Simulation summary

Task: estimate the r2SCAN result for hexagonal Sc$_3$YB$_8$ (space group P6/mmm).
Answer: E$_f$ -0.8 eV/atom

Q: What does LDA give for ZrTiN2 (space group P4/mmm)?
A: The density of states within about 0.4 eV of the Fermi energy is 0.427 states/eV per atom.

Q: What does PW91 give for the (110) surface of zinc-blende CoN (4.5 Å thin film) (remark: doubtful: it includes the strain energy of another functional's geometry)?
A: The specific surface energy is 1.2 J/m2.

Task: estimate the PBEsol result for rhombohedral ZnHgSSe (space group R3m).
Answer: elastic constant C$_{33}$ 108.3 GPa and elastic constant C$_{44}$ 18.53 GPa

Task: estimate the PBEsol result for the (11-20) surface of Zn4SSe2Te (space group P3m1) (4.0 Å film).
Answer: electron affinity (EA) 3.1 eV

Q: What does PBE+D3(BJ) give for a two-dimensional structure of Bi$_4$Sb$_2$Se$_9$?
A: The ionisation energy is 5.6 eV.

Task: estimate the PBEsol result for the Sn$_\text{P}$ defect (site 1 of 3) in monoclinic In$_5$P$_3$As$_2$ (space group Cm) (Sn doping level: 11.1%).
Answer: lattice parameter along the a axis 14.12 angstrom, lattice parameter b 4.251 angstrom, unit-cell edge length c 10.37 angstrom, average bond length at the dopant site (4 nearest neighbors) 2.729 angstrom and relative change in volume per atom 1.967 %

Task: estimate the PBEsol result for the (010) surface of orthorhombic Mo$_2$WNb$_2$ (space group Fmm2) (9.1 Å thin film).
Answer: calculated energy band gap 0.0 eV

Q: What does PBE give for the In$_\text{Y}^{×}$ defect (site 1 of 2) in triclinic Al$_2$GaInY$_2$N$_6$ (space group P1) (36-atom cell, chemical potentials of the pure elements)?
A: The defect formation energy is 3.1 eV.

Task: estimate the PBEsol result for the Ga$_\text{Si}$ defect (5-fold site) in tetragonal RhLaSi$_3$ (space group I4mm) (1 in every 15 substituted).
Answer: substitution energy 0.2 eV

Task: estimate the PBEsol result for the (11-20) surface of PdPtSbBi (space group P3m1) (6.3 Å film).
Answer: work function φ 4.6 eV

Task: estimate the PET-OMat-S (machine-learned potential) result for monoclinic PdNiGeSi (space group Pm).
Answer: E$_f$ -0.4 eV/atom

Task: estimate the HSE06@PBE result for the (110) surface of HfMoN2O2 (space group C2/m) (11.2 Å film) (remark: doubtful: the cells may differ in a second way, such as a distortion that only some of them made, so their differences needn't come from the stated change).
Answer: calculated energy band gap 2.7 eV

Task: estimate the PBEsol result for the (10$\bar{1}$0) surface of trigonal GaInCu$_2$O$_4$ (space group P$\bar{3}$m1) (10.9 Å thin film).
Answer: ionisation energy 5.1 eV

Experimentally, Ba2LaCu3O7 (Pmmm) has a = 3.923, c = 11.782 Å (La-123 structure, X-ray diffraction, on the paper's own axes).
Task: estimate the PBE result for Ba2LaCu3O7 (space group Pmmm).
Answer: lattice parameter along the a axis 3.912 angstrom, lattice parameter b 3.985 angstrom and unit-cell edge length c 11.92 angstrom

Task: estimate the LAK result for the V$_\text{In}^{×}$ defect (site 1 of 3) in trigonal AlIn$_3$PAs$_3$ (space group P3m1) (32-atom supercell) (remark: doubtful).
Answer: net magnetic moment of the simulation cell (spin only) 1.095 Bohr magnetons